Simulation summary

compound	system	functional	remark	isotropic HFCC of ⁸⁹Y [MHz]	anisotropic ⁸⁹Y hyperfine parameter b (A∥ = a + 2b) [MHz]
bixbyite yttrium oxide	Ge<sub>Y</sub>–Si<sub>Y</sub> pair, charge +1, spin 1/2, on the Y site with 6 O at a mean 2.28 Å and the Y site with 6 O at a mean 2.28 Å, about C1 symmetry, nucleus: Y with 6 O at 2.25 to 2.37 Å, 3.79 Å from the atom with the most spin	HSE06	this charge is never the stable one; the isotropic part lacks core polarization	-7.04	-0.79